{"compound": "HfSnO4", "space_group": "P21/c", "system": "+3% uniaxial strain along [001], other dimensions held", "method": "DFT-PBEsol", "remark": "without LO-TO splitting", "highest phonon wavenumber at q = 0 (without LO–TO splitting) [1/cm]": 732}
{"compound": "HfSSe", "system": "2D sheet, at the lattice parameters of PtSSe", "method": "DFT-r2SCAN", "electron affinity (EA) [eV]": 5.00}
{"compound": "D019 WCo3", "method": "DFT-PBE", "total magnetic moment per atom [Bohr magnetons per atom]": 0.18}
{"compound": "RbCuTiN2", "space_group": "P-4m2", "system": "uniaxial [100] strain of -1.5%", "method": "PET-MAD-S 1.6 (machine-learned potential)", "mean atomic volume [Å^3/atom]": 16.7}
{"compound": "GaAlAs2", "space_group": "P3m1", "system": "+1.2% biaxial strain parallel to (0001)", "method": "LAK", "mean atomic volume [Å^3/atom]": 24.2}
{"compound": "GdTiB3C", "space_group": "Pbam", "method": "PBE+U", "formation energy [eV/atom]": -0.50}
{"compound": "Sn3PbGe4Si4", "space_group": "Cm", "system": "+0.5% uniaxial strain along [010]", "method": "GFN1-xTB (tight binding)", "E_strain [meV atom⁻¹]": 0.168, "longitudinal stress in uniaxial tension (+) or compression (−) [GPa]": 0.336}
{"compound": "Ni4GeSi3", "space_group": "R3", "system": "+3% biaxial strain in (0001), no Poisson relaxation", "method": "DFT-PBE", "remark": "doubtful", "electronic DOS in a window of about ±0.2 eV centered on the Fermi energy [states/eV per atom]": 0.376}
{"compound": "niobium(V) bromide", "space_group": "I4/m", "method": "PBE+rVV10L", "remark": "doubtful", "directional harmonic mean hole mass ⟨1/m_h*⟩⁻¹ [m_0]": 1.953}
{"compound": "zinc tin nitride", "space_group": "R3m", "method": "PBE+D3(BJ)", "elastic stiffness constant C44 [GPa]": 51.03}
{"compound": "SnGeBi4Te8", "system": "sheet", "method": "DFT-r2SCAN", "electron affinity (EA) [eV]": 4.23}
{"compound": "Ca2AuAs", "space_group": "Fm-3m", "system": "+3% biaxial strain parallel to (110)", "method": "CHGNet 0.3.0 (machine-learned potential)", "remark": "without LO-TO splitting", "highest phonon wavenumber at q = 0 (without LO–TO splitting) [1/cm]": 147}